Computed values

Formula & Symmetry & System & Theory & Remark & Result \\
\hline
CaCuBN & P4/nmm & neutral B vacancy, 32-atom cell, from the pure elements & rev-vdW-DF2 & doubtful: it includes the strain energy of another functional's geometry & formation enthalpy 2.44 eV \\
trigonal Ta3Nb2C2N3 & P3m1 & neutral antisite carbon on the nitrogen sublattice (next to 6 Nb), 40-atom host supercell & r²SCAN & - & electronic DOS in a window of about ±0.4 eV centered on the Fermi energy 0.462 states/eV per atom \\
rhombohedral Ba3FeO4 & R-3c & gallium dopant on an iron site, on 1 of 4 sublattice sites & GGA-PBEsol & doubtful & total magnetic moment per cell 11 μB \\
MgYAl4 & - & (100)-oriented film, thickness ≈ 9 Å, indexed as {11-20} in the underlying hexagonal cell, Ag substituted for the outermost Mg & HSEsol & - & calculated E_gap 0.00 eV \\
monoclinic Sr3MgIn & C2/c & cadmium dopant on an indium site, on 1 of 6 sublattice sites & HSE & - & substitutional energy 0.46 eV \\
Zr2TiAl3 & P63/mmc & (10-10) surface, 4.7 Å film & HSE03 & - & work function 3.84 eV \\
tetragonal Sc3Si2 & P4/mbm & - & HSE & - & electronic DOS in a window of about ±0.4 eV centered on the Fermi energy 0.614 states/eV per atom \\
YCoSb2 & P4/nmm & (100) surface, 8.5 Å film & PBEsol+SOC & - & work function 4.00 eV \\
2H-tantalum(IV) selenide & P6_3/mmc & hafnium dopant on a tantalum site, on 1 of 8 sublattice sites & rVV10 & - & substitutional energy -0.84 eV \\
rhombohedral Zr2V3Cr & R-3m & hafnium dopant on a zirconium site, on 1 of 8 sublattice sites & vdW-DF2 & doubtful: it includes the strain energy of another functional's geometry & substitutional energy -0.07 eV \\
rhombohedral Ti7Sn4(10-11) slab & R-3m & 9.5 Å thick film & GGA-PBEsol & - & electronic DOS in a window of about ±0.2 eV centered on the Fermi energy 1.079 states/eV per atom \\
tetragonal Hf2ZrCo3 & P4/mmm & - & PET-OMat-S (machine-learned potential) & - & lowest zone-center optical phonon frequency (negative if imaginary) 61.07 cm-1 \\
monoclinic Sr8RhAu2 & C2/m & - & r2SCAN+SOC & - & electronic DOS in a window of about ±0.4 eV centered on the Fermi energy 0.669 states/eV per atom \\
orthorhombic Ta2NbW6Al3 & Immm & - & OFR2 & - & electronic DOS in a window of about ±0.4 eV centered on the Fermi energy 0.907 states/eV per atom \\
tetragonal CoCuSn4(101) slab & P4/mmm & 3.6 Å thick film & HSE12s & - & electronic DOS in a window of about ±0.2 eV centered on the Fermi energy 0.521 states/eV per atom; spin polarization around the Fermi energy 9.91 %; maximum spin magnetic moment on a single atom 2.082 μB \\
monoclinic NbSeI3 & C2/c & antimony dopant on a selenium site, on 1 of 8 sublattice sites & LDA & - & total magnetic moment per cell 1 μB; maximum spin magnetic moment on a single atom 0.227 μB \\
tetragonal Y2Sc3 & I4/mmm & tungsten dopant on a scandium site (next to 8 Sc and 4 Y), on 1 of 15 sublattice sites & r²SCAN & - & electronic DOS in a window of about ±0.4 eV centered on the Fermi energy 1.541 states/eV per atom \\
orthorhombic HfZr2Rh2NiAl3(010) slab & Amm2 & 18.2 Å thick film & HSE & - & electronic DOS in a window of about ±0.2 eV centered on the Fermi energy 0.441 states/eV per atom \\
rhombohedral CaB2SnO6 & R-3 & - & GGA-PBEsol & - & formation energy per atom -2.48 eV/atom \\
tetragonal AgIn3As2S2 & P-4m2 & - & r²SCAN & - & length of lattice vector a 4.224 angstrom; c-axis lattice parameter 11.90 angstrom \\
La3TiSb5 & P63/mcm & Hf substituting for Ti, 1 in 4 & HSE & doubtful & electronic DOS in a window of about ±0.4 eV centered on the Fermi energy 0.244 states/eV per atom \\
monoclinic Hf2Zr5NbN8 & P2/m & lead dopant on a hafnium site, on 1 of 4 sublattice sites & r²SCAN & - & length of lattice vector a 6.533 angstrom; unit-cell edge length b 4.584 angstrom; c-axis lattice parameter 7.267 angstrom; doped-site bond distance d_avg, averaged over the 6 nearest neighbours 2.481 angstrom; ΔV/V (per-atom volumes) 2.965 % \\
orthorhombic Ti5Ta2Nb & Fmm2 & - & GGA-PBEsol & - & electronic DOS in a window of about ±0.4 eV centered on the Fermi energy 1.425 states/eV per atom \\
cubic BaLu2O4 & Fd-3m & - & SevenNet-0 (machine-learned potential) & - & compression modulus 111 GPa \\